DFT results

PBEsol run on InGaAl4P2As4 [C2/m] finished: density of states within about 0.4 eV of the Fermi level = 0.380 states/eV per atom, energy of mixing from GaAl2PAs2 and InAl2PAs2 in the Immm structure = -0.620 meV/atom
PBEsol run on Mg2FeRh4Ge [P4/mmm, no. 123], neutral Ge_Fe defect, 32-atom supercell finished: density of states within about 0.4 eV of the Fermi level = 0.371 states/eV per atom, spin polarisation near the Fermi level = -32.73 %, net spin moment of the cell = 13.68 μB, largest spin moment on one atom = 3.338 μB
SevenNet-0 (machine-learned potential) run on Cs2CeI6 [Fm-3m, no. 225] finished: energy of formation = -1.55 eV/atom
r2SCAN run on LuAlH6 [Fm-3m, no. 225] finished: energy of formation = -0.17 eV/atom
PBEsol run on Nb2Mo2CN3 [P3m1, no. 156], vanadium incorporated on the Nb sublattice (site 2 of 2), V doping level: 12.5% finished: density of states within about 0.4 eV of the Fermi level = 0.426 states/eV per atom
HSE06 run on Tl2Se3 [C2/c, no. 15], (010) facet, t_film = 12.6 Å finished: theoretical smallest direct gap = 1.454 eV
r2SCAN run on Ti4Ru2NiPtBi4 [I-4, no. 82] finished: hole mass (harmonic mean over directions) = 0.618 m_e, energy of mixing from Ti2RuNiBi2 and Ti2RuPtBi2 in the I-42d structure = -0.703 meV/atom
r2SCAN run on SbAlTe3 [P21/m, no. 11], (010) facet, t_film = 8.1 Å finished: surface energy = 0.08 J/m2
r2SCAN run on RhNiSi2 [P4mm, no. 99], Co_Ni defect, 1 of 8 replaced finished: lattice constant a = 3.169 Å, lattice constant c = 4.928 Å, mean distance from the doped site to its 10 nearest neighbours = 2.554 Å, change in volume per atom = -0.125 %
PBEsol run on MgVO3 [Cmcm, no. 63], Co_Mg defect, 1 of 6 replaced finished: substitution energy = 4.74 eV
r2SCAN run on TiCr6P4 [P-6m2, no. 187], As_P defect (6-fold site), As doping level: 25% (remark: doubtful) finished: density of states within about 0.4 eV of the Fermi level = 0.621 states/eV per atom, spin polarisation near the Fermi level = 58.93 %, net spin moment of the cell = 5.89 μB, largest spin moment on one atom = 3.187 μB
HSE06 run on ordered Mg7In0.5Ga0.5 [P4/mmm, no. 123], Li_Ga defect, 1 of 4 replaced finished: substitution energy = 0.35 eV